Calculated properties

Q: What does r2SCAN meta-GGA give for the point defect Vac$_{\mathrm{Ba}}^{×}$ in hexagonal intermetallic BaPdGa (P6$_3$/mmc, hexagonal) (supercell size: 24 atoms, reference: pure elements)?
A: The defect formation enthalpy ΔH$_f$ is 2.79 eV.

Task: estimate the r2SCAN meta-GGA result for the point defect Pd$_{\mathrm{Ti}}$ in hcp Ti (1 of 36 replaced).
Answer: DOS within ~0.4 eV of E$_F$ 1.159 states/eV per atom

Task: estimate the MACE-MPA-0 (machine-learned potential) result for a neutral P vacancy (next to 1 Co, 2 Fe and 1 P) in FeCoP4 (P2/m) (24-atom cell, from the pure elements).
Answer: defect formation enthalpy ΔH$_f$ 2.96 eV

Q: What does LC-ωPBE give for tetragonal silver gallium selenide AgGaSe$_2$ (P$\bar{4}$m2, tetragonal)?
A: The calculated bandgap is 5.66 eV.
In experiments on AgGaSe2 (chalcopyrite, I-42d), the band gap is 1.8 eV (298 K).